| formula | symmetry | system | method | remark | result |
|---|---|---|---|---|---|
| clean Ir(111) | - | band of the C-H stretch of CH3 bonded to N (the 2nd highest in wavenumber of 3 such; one mode per cell) at the reacting site before the step NMe2* + H* → HNMe2 (earlier: HNMe2 dissociates at a bond to H), simulation cell of 1.0 nm² | r²SCAN+rVV10 | such values missed their lab check in r2SCAN+rVV10 | ω_harm 2864 cm^-1; anharmonic wavenumber ν̃_anh (Morse approximation) 2731 cm^-1; harmonic freq. (deuterated, H → D) 2074 cm^-1 |
| gas-phase reaction between RuOF4 and N2H4 yielding the addition product Ru(NH2NH)(OH)F4 | - | - | ωB97X-D3(BJ) | spin-contaminated | product H-N distance for the bond that was broken 4.27 Å; BO_Mayer(H–N) of the broken bond in the product 0.00; distance between the newly bonded Ru and N atoms in the product 2.03 Å; Mayer bond order (MBO) of the newly formed Ru–N bond in the product 0.68; distance between the newly bonded H and O atoms in the product 0.97 Å; Mayer bond order (MBO) of the newly formed H–O bond in the product 0.93 |
| a free-standing (101) film of 6 cation layers cut from tetragonal (P42/nmc) ZrO2 | - | indexed on a 3.6 × 3.6 × 5.2 Å cell, with 2 H2O taken up on each face, doped with 2 La for Zr and 1 O vacancy per 45 Å² cell, dopants in the second cation layer | r²SCAN on r²SCAN+rVV10 geometries | not checked against measurements; includes a lasting rearrangement of the host; sensitive to the arrangement of H | change in vacuum-level discontinuity on dopant incorporation (surface near the dopants minus remote surface) -0.70 eV |
| cadmium telluride (CdTe) | F-43m, No. 216 | indium on the cadmium sublattice at the Cd-core 30° Shockley partial dislocation, Burgers vector 1/6⟨112⟩, line along ⟨110⟩, glide plane (111), core structure: glide set, unreconstructed, one defect per 18.5 Å of line | r2SCAN meta-GGA | not checked against measurements; includes the potential of a charged line, which depends on the cell | (+1/-1) transition level above the bulk valence band maximum for the defect at the dislocation core 0.52 eV |
| O vacancy near the monoclinic-ZrO2(001)/amorphous-SiO2 interface | - | layer: amorphous SiO2, distance from interface 2: 6.2 Å, bonded atoms: 2 Si | HSE06 hybrid DFT | one site in one model; a metastable level; includes a wider rearrangement of the stack; not converged with the cell's size; this method missed its lab check | E_opt(+2→+1) above the valence-band top of monoclinic ZrO2 5.39 eV; Franck-Condon relaxation energy in charge state +1 after the vertical transition from +2 2.12 eV; E_opt(+1→+2) above the valence-band top of monoclinic ZrO2 1.07 eV; Franck-Condon relaxation energy in charge state +2 after the vertical transition from +1 2.20 eV; total mass-weighted displacement, +2/+1 3.1 amu^½ Å |
| amorphous In-Ga-Zn-O (In:Ga:Zn = 1:1:4) | - | Zn atom (bonded to 3 O; 3.96 Å from the defect) at interstitial H (charge -1; as a hydroxyl; nearest metals Zn at 2.5 Å, In at 2.6 Å, Zn at 2.9 Å, In at 2.9 Å and Zn at 3.4 Å) | LAK on r²SCAN geometries | such values missed their lab check; a learned potential made the glass; metals trap two of the electrons, and in HSE06 such forms are almost never as stable as charge +1; includes a lasting rearrangement of the glass | C_Q (e²qQ/h) of ⁶⁷Zn 60.9 MHz |
| the reaction CF2C(O)CHC(CF)O* → CC(O)CHC(CF2)O* + F* on Al/Cu-terminated η2-CuAl(001) (axes b < c < a) | - | - | optB88-vdW//rev-vdW-DF2 | not checked against measurements | reaction energy for separately adsorbed reactants and products -2.48 eV |
| 2H-aluminum nitride | - | C_N–Si_Al pair, charge +1, spin 1/2, about Cs symmetry, nucleus: Al with 4 N at 1.88 to 1.94 Å, 2.95 Å from the atom with the most spin | r²SCAN on HSE06 geometries | the isotropic part lacks core polarization | ²⁷Al isotropic hyperfine coupling constant 7.50 MHz; b(²⁷Al) = (A∥ − A_iso)/2 0.34 MHz |
| baddeleyite (zirconium oxide) | - | Sc_Zr, charge 0, spin 1/2, about C1 symmetry, nucleus: Zr with 7 O at 2.05 to 2.26 Å, 2.26 Å from the atom with the most spin | HSE06 hybrid DFT | a lower, rearranged state exists; the isotropic part is numerically unsure by about 3 MHz; the isotropic part lacks core polarization | ⁹¹Zr isotropic hyperfine coupling constant 8.44 MHz |
| c-boron nitride | - | B_i, total spin moment of 1 μB in the 0 charge state and 0 μB in the -1 charge state | r2SCAN meta-GGA | - | offset ΔQ of the potential energy curve minima for charge states 0 and -1 0.41 amu^½ Å; maximum atomic displacement between charge states 0 and -1 0.04 Å |
| clean Au(111) | - | ordered monolayer of the carboxylic acid C12H24O3 (R-COOH → RCOO* + ½ H2, R = 11-hydroxyundecyl), coverage 5.49 molecules nm⁻², 2 per surface cell | rev-vdW-DF2 | this kind of calculation missed its lab check; such tilts were far too large; without the herringbone reconstruction | mean tilt angle θ of the tails relative to the surface normal 29.5 deg |
| Ti at the coincidence interface of Cu(111) with two sheets of 2H-MoS2 | - | most stable site, one solute atom per 1.04 nm², matched at 19:12 surface cells, rotated by 6.6°, MoS2 strained by -0.2% and -0.2% | r²SCAN+rVV10 | an idealized interface, with no sites tried inside the MoS2 | minimum Ti-S distance from the solute 2.43 Å; minimum Ti-Cu distance from the solute 2.62 Å; minimum Ti-Mo distance from the solute 3.17 Å; Q_Bader(Ti solute) 1.41 e; Hirshfeld magnetic moment of the Ti solute 0.00 Bohr magnetons; Voronoi volume VV of solute Ti 13.1 Å^3 |
| HfZrO4 | Pc | F on O's site next to Mg on Hf's site, polar orthorhombic phase, Hf and Zr in alternate (001) planes, charge 0, spin 1/2, on the O site with 1 Hf and 2 Zr at a mean 2.11 Å, about C1 symmetry, nucleus: Zr with 7 O at 2.01 to 2.27 Å, 2.27 Å from the atom with the most spin | r²SCAN on HSE06 geometries | this charge is never the stable one; the isotropic part is numerically unsure by about 3 MHz; the isotropic part lacks core polarization; in a test radical the isotropic part was over 25% off the all-electron value | ⁹¹Zr isotropic hyperfine coupling constant 7.72 MHz |
| ordered In0.25Al0.75P | P-43m, No. 215 | Ru_In, ordered phase of the alloy | r²SCAN with HSE06 band edges | such peaks were too low in GaN | PL band maximum ħω_max for radiative capture of a VBM hole in charge state 0 1.00 eV |
| IGZO (InGaZnO4) | P2/m, No. 10 | Ga_Zn–W_In pair, ordered cation arrangement, at the In site with 6 O nearest neighbours, mean distance 2.19 Å, net magnetization 1 μB in charge state +3 and 2 μB in charge state +2 | r2SCAN meta-GGA | the pair isn't bound at some charges; from an extrapolated curve; such values missed their lab check | Franck–Condon relaxation energy in charge state +2 after a vertical transition from charge state +3 0.74 eV; S (q = +2, from the q = +3 geometry) 17 |
| monoclinic hafnium dioxide | - | La_Hf–Nb_Hf pair, charge -1, spin 1/2, about C1 symmetry, nucleus: O with 3 Hf at 2.07 to 2.32 Å, 1 Nb at 2.27 Å and 1 O at 2.37 Å, 2.27 Å from the atom with the most spin | HSE06 hybrid DFT | - | ¹⁷O hyperfine coupling (Axx + Ayy + Azz)/3 0.08 MHz; ¹⁷O anisotropic HFCC A_aniso (A∥ = A_iso + 2A_aniso) -3.01 MHz; ∫(ρ↑ − ρ↓) dV over the atom's Voronoi cell 0.027 electrons; PAW-sphere p spin population of the atom 0.005 electrons |